{"formula": "monoclinic silver mercury gallium selenide AgHgGaSe3", "sg": "C2", "xc": "r2SCAN+rVV10", "hole mass in the heaviest direction [mₑ]": 1.63, "holes' distance to the next band at their edge [eV]": 0.32, "electrons' least distance to the next band, among the states near their edge [eV]": 1.05, "holes' least distance to the next band, among the states near their edge [eV]": 0.17}
{"formula": "K5BiWO4", "sg": "C2", "case": "no spin", "xc": "DFT-r2SCAN", "volume [Å³ per atom]": 26.5}
{"formula": "cubic Ac4As3Br", "sg": "Pm-3m", "xc": "phonons alone in r2SCAN, at 300 K", "mean free path of electrons at 300 K in r2SCAN [nm]": 8.8}
{"formula": "orthorhombic CuHgSBr", "sg": "Pna2_1", "xc": "r2SCAN+rVV10", "net moment [μB per atom]": 0.00}
{"formula": "CsNa2P", "sg": "Fm-3m", "xc": "r2SCAN+rVV10", "static permittivity": 25.7}
{"formula": "NaMgPO4", "sg": "P21/c", "xc": "r2SCAN+rVV10", "lowest optical vibration at Γ [cm⁻¹]": 72, "highest vibration at Γ, with the longitudinal shift [cm⁻¹]": 1177}
{"formula": "antiperovskite K3OBr", "xc": "DFT-HSE06", "computed band gap [eV]": 2.16}
{"formula": "TlPt2Se3", "sg": "R-3m", "xc": "r2SCAN+rVV10", "static permittivity": 16.9}
{"formula": "monoclinic Li2(N3)Cl", "sg": "C2/m", "xc": "DFT-r2SCAN", "energy of formation [eV per atom]": -0.79}
{"formula": "hexagonal actinium aluminum iodide Ac2Al2I", "sg": "P6_3/mmc", "xc": "phonons alone in r2SCAN, at 300 K", "mean free path of electrons at 300 K in r2SCAN [nm]": 10.1}
{"formula": "orthorhombic radium strontium lead fluoride RaSrPbF6", "sg": "Imm2", "xc": "DFT-HSE06", "computed band gap [eV]": 6.31}
{"formula": "Pb3LaO4Cl", "sg": "I4mm", "xc": "r2SCAN+rVV10", "volume [Å³ per atom]": 19.9}